Simulation summary

diffusion of the Co vacancy along the coincidence interface of B20 CoSi(001) with Ru(0001), matched at 5:15 surface cells, rotated by 11.6°, Ru strained by 2.5% and -1.4% / RPBE (remark: the same calculation in r2SCAN missed its lab check; an idealized interface; not relaxed in its magnetic state; the interface was relaxed in a higher electronic state) / defect segregation energy with respect to bulk CoSi (negative = bound): -0.64 eV